Simulation summary

| formula | symmetry | system | method | remark | result |
|---|---|---|---|---|---|
| barium scandium arsenide BaSc$_2$As$_2$ | I4/mmm, tetragonal | (101)-oriented surface, 4.2 Å thick layer | vdW-DF-cx | doubtful: it includes the strain energy of another functional's geometry | surface energy 1.03 J/m2 |
| intermetallic Pt$_7$Cu$_4$ | P-1, triclinic | neutral Cu$_{\mathrm{Pt}}$ center (site 2 of 4), supercell size: 33 atoms, chemical potential limit: Cu-rich | SevenNet-0 (machine-learned potential) | - | defect formation energy -0.24 eV |
| Ta3Nb3Pt2 | R32 | - | SOGGA | - | energy of formation -0.43 eV/atom |
| intermetallic FeCo$_5$Ga$_4$ (110) surface | P4/mmm, tetragonal | 6.0 Å thick layer | GGA-PBEsol | - | mean distance to the nearest neighbour 2.404 Å; distance between the film's outermost nuclei 4.416 Å; shortest distance between two atoms 2.351 Å |
| Al2Ge2O7 | C2/c | (001) surface, 13.7 Å film | GGA-PBEsol | - | electron affinity 4.68 eV |
| AlB2N3 | - | O substituting for N in a sheet, 8.33% O | HSE | - | height between the outermost atoms 0.000 Å; mean distance from the doped site to its 2 nearest neighbours 1.488 Å; change in area per atom -0.255 % |
| intermetallic Pd$_8$AgZn$_2$ (100) surface | C2/m, monoclinic | 19.6 Å thick layer | HSE | - | density of states within about 0.2 eV of the Fermi level 0.425 states/eV per atom |
| La2Ir2Au | P2/m | - | GGA-PBEsol | - | density of states within about 0.4 eV of the Fermi level 0.625 states/eV per atom; shear modulus (Hill average) 22.31 GPa; Young's modulus (Hill average) 62.36 GPa; Poisson's ratio (Hill average) 0.397; longitudinal speed of sound in a polycrystal 3.234 km/s; transverse speed of sound in a polycrystal 1.334 km/s |
| MgTiN2 | R-3m | (11-20) surface, 13.5 Å film | HISS | - | computed smallest direct gap 2.145 eV |
| barium chromium nickel arsenide BaCrNiAs$_2$ | I-4m2, tetragonal | neutral V$_{\mathrm{Cr}}$ center, 25-atom supercell, elemental reference states | PET-OMat-S (machine-learned potential) | - | defect formation energy 0.37 eV |
| ordered CdS$_{0.75}$Te$_{0.125}$Se$_{0.125}$ | Pm, monoclinic | - | PBE0 | - | onset of strong absorption (10 per μm) 3.604 eV; reflectance at 589 nm 17.48 %; refractive index at 589 nm 2.435; extinction coefficient at 589 nm 0.062; refractive index at 193 nm 2.708; extinction coefficient at 193 nm 1.182 |
| magnesium cadmium mercury telluride MgCdHgTe$_3$ | Cm, monoclinic | - | HSEsol | - | computed band gap 1.36 eV |